Calculated properties

Within rVV10, Y<sub>3</sub>C [R-3m, No. 166] is found to have a density of states within about 0.2 eV of the Fermi level of 1.157 states/eV per atom and a mean Fermi velocity of 1.824 10⁵ m/s. Ta4Ag [I4/m] was studied in r²SCAN+SOC, where its density of states within about 0.2 eV of the Fermi level equals 0.803 states/eV per atom. Within MS0, TaPCl [Cm] (-1% biaxial strain in the (001) plane) is found to have a density of states within about 0.2 eV of the Fermi level of 0.304 states/eV per atom. Fe<sub>3</sub>Co<sub>3</sub>Ni<sub>4</sub> [P3m1, No. 156] was studied in HSE06, where its density of states within about 0.2 eV of the Fermi level equals 0.432 states/eV per atom, its spin polarisation near the Fermi level equals -54.00 % and its largest spin moment on one atom equals 2.996 μB. Sr<sub>2</sub>Cr<sub>2</sub>O<sub>5</sub> [Pmmm, No. 47] (non-spin-polarized) was studied in optB86b-vdW (remark: doubtful), where its density of states within about 0.2 eV of the Fermi level equals 0.734 states/eV per atom. In<sub>3</sub>Ag<sub>2</sub>Co<sub>2</sub>Sb<sub>3</sub> [P3m1, No. 156] (-1.2% strain applied along the [1-100] axis) was studied in HSEsol+SOC, where its density of states within about 0.2 eV of the Fermi level equals 0.356 states/eV per atom, its energy relative to the unstrained cell equals 0.567 meV/atom and its uniaxial stress, positive in tension equals -0.771 GPa. Ca<sub>2</sub>Au<sub>3</sub>P [R-3m, No. 166] was studied in MS0, where its density of states within about 0.2 eV of the Fermi level equals 0.431 states/eV per atom. HfZrVSe<sub>6</sub> [R3, No. 146] (in the HfZrVS<sub>6</sub> lattice) was studied in MGGAC, where its density of states within about 0.2 eV of the Fermi level equals 0.458 states/eV per atom, its spin polarisation near the Fermi level equals 78.86 % and its largest spin moment on one atom equals 1.544 μB. RuPt<sub>2</sub>AgIr<sub>4</sub> [R-3m, No. 166] (in the RuPt<sub>2</sub>AgCu<sub>4</sub> lattice) was studied in PBEsol, where its density of states within about 0.2 eV of the Fermi level equals 1.224 states/eV per atom, its spin polarisation near the Fermi level equals 6.68 % and its largest spin moment on one atom equals 1.045 μB. Sc<sub>4</sub>TiCd<sub>5</sub> [P4/mmm, No. 123] (biaxially strained by -1% in the (110) plane) was studied in HSE06, where its density of states within about 0.2 eV of the Fermi level equals 0.525 states/eV per atom, its spin polarisation near the Fermi level equals -3.51 % and its largest spin moment on one atom equals 1.164 μB. Within HSE06, BaLaPd<sub>2</sub>As<sub>2</sub> [P-3m1, No. 164] is found to have a density of states within about 0.2 eV of the Fermi level of 0.208 states/eV per atom. Within r²SCAN, TiTaIrNi5 [Pmm2] (-1.5% biaxial strain in the (010) plane, other dimensions held) (remark: doubtful: the average over energy may be far from the value at the Fermi level itself, and can even change the other way) is found to have a density of states within about 0.2 eV of the Fermi level of 0.293 states/eV per atom. TiTaS<sub>2</sub>Te<sub>2</sub> [P3m1, No. 156] (in the ZrTaS<sub>2</sub>Te<sub>2</sub> lattice) was studied in vdW-DF2, where its density of states within about 0.2 eV of the Fermi level equals 0.948 states/eV per atom. YSc<sub>2</sub>As<sub>3</sub> [I4/mmm, No. 139] was studied in HSE06, where its density of states within about 0.2 eV of the Fermi level equals 0.068 states/eV per atom. Pd2AgCu2In [P-6m2] was studied in WC, where its density of states within about 0.2 eV of the Fermi level equals 0.360 states/eV per atom. CdOsBr<sub>6</sub> [R-3, No. 148] was studied in r²SCAN, where its density of states within about 0.2 eV of the Fermi level equals 0.927 states/eV per atom.